Simulation summary

At the GGA-PBEsol level, monoclinic CdZn5STe4Se (Cm, No. 8) shows an E_f of -0.5 eV atom⁻¹.

At the SG4 level, hexagonal TiNbGaC (P63mc, No. 186) shows an E_f of -0.8 eV atom⁻¹.

According to optB86b-vdW, monoclinic K3Bi3TeS2Se3 (Cm, No. 8) has an E_f of -0.8 eV atom⁻¹.

At the GGA-PBEsol level, orthorhombic ordered Mg0.75Cd0.25Te0.5S0.5 (Cmm2, No. 35) shows an E_f of -0.9 eV atom⁻¹.